Computed values

Compound; Case; Method; Remark; Result
Cl-covered monoclinic HfO2(-111) with 2.3 terminal (on-top) and 6.9 bridging Cl per nm²; one impact of a neutral 15 eV Ar atom, incident along the normal, aimed at a point 0.1 Å from the highest Hf atom, on a line that passes 0.10 Å from Hf at the top and 1.27 Å from O 1.5 Å below the top, slab at 0 K; RPBE molecular dynamics; "not checked against measurements; one trajectory, not a mean"; "E_kin(reflected Ar) 5.30 eV; Ar energy retention on reflection 35.3 %"
Mo(110), with half a layer of O in threefold hollows (2×1); one impact of a neutral 15 eV Ar atom, incident along the normal, aimed at a point 0.1 Å from the highest atom, which is O, on a line that passes 0.10 Å from O 1.1 Å above the top and 1.65 Å from Mo at the top, slab at 0 K; r²SCAN molecular dynamics; "not checked against measurements; one trajectory, not a mean"; "E_kin(reflected Ar) 1.80 eV; Ar energy retention on reflection 12.0 %; polar exit angle θ_f of scattered Ar, measured from the normal 7 degrees; angular deflection of the scattered argon from its initial direction 173 degrees"
GaN(0001) with 75% of a monolayer of Cl, counted per top Ga atom; one impact of a neutral 15 eV Ar atom, perpendicular incidence, path 1.42 Å from Cl lying 1.8 Å above the top and 0.16 Å from Ga lying 0.1 Å below the top, slab temperature 0 K; r²SCAN molecular dynamics; "not checked against measurements; one trajectory, not a mean"; "E_kin(reflected Ar) 2.29 eV; Ar energy retention on reflection 15.3 %; polar exit angle θ_f of scattered Ar, measured from the normal 14 degrees; angular deflection of the scattered argon from its initial direction 166 degrees"
bare (100) face of Si with tilted dimers in p(2×2) periodicity; one impact of a neutral 75 eV Ar atom, impacting along the normal, in-plane distances 1.79 Å from the uppermost Si and 0.84 Å from an Si 1.4 Å below the top, at 0 K; r²SCAN molecular dynamics; "not checked against measurements; the slab is thin for this impact; one trajectory, not a mean"; "E_kin(reflected Ar) 2.28 eV; Ar energy retention on reflection 3.0 %; polar exit angle θ_f of scattered Ar, measured from the normal 10 degrees; angular deflection of the scattered argon from its initial direction 170 degrees"
α-quartz SiO2(0001) with 9.7 geminal silanols per nm², after adding 5.6 HF per nm²; one impact of a neutral 25 eV Ar atom, along the surface normal, aiming point 0.1 Å from the uppermost Si atom, trajectory missing O 3.1 Å above the top by 0.63 Å and H 2.6 Å above the top by 0.63 Å, 0 K slab; r²SCAN molecular dynamics; "not checked against measurements; the total energy wasn't well conserved; one trajectory, not a mean"; "E_kin(reflected Ar) 0.88 eV; Ar energy retention on reflection 3.5 %; kinetic energy of the O2H4 (stretched, or already in pieces) (from the loose H3O and H2O) ejected from the front 0.42 eV; rotational and vibrational kinetic energy of the O2H4 (stretched, or already in pieces) (from the loose H3O and H2O) ejected from the front (as it comes clear) 0.66 eV; kinetic energy of the H2O (loose before the impact) ejected from the front 0.47 eV; rotational and vibrational kinetic energy of the H2O (loose before the impact) ejected from the front (as it comes clear) 0.06 eV"
amorphous Al2O3 with no surface termination; one impact of a neutral 35 eV Ar atom, impinging along the normal 0.1 Å from the top atom (O), path 0.10 Å from O at the top and 1.49 Å from Al sunk 0.5 Å below the top, 0 K substrate; r²SCAN molecular dynamics; "not checked against measurements; the total energy wasn't well conserved; one trajectory, not a mean; a learned potential made the glass"; "E_kin(reflected Ar) 0.74 eV; Ar energy retention on reflection 2.1 %"
clean Cu(111) surface; one impact of a neutral 50 eV Ar atom, target at 0 K, bombarded at 75° to the normal, line of incidence 1.68 and 0.98 Å from two Cu atoms in the top surface plane; r²SCAN molecular dynamics; "the error in the total energy is over a tenth of the energy lost; one trajectory, not a mean"; "E_kin(reflected Ar) 47.69 eV; Ar energy retention on reflection 95.4 %"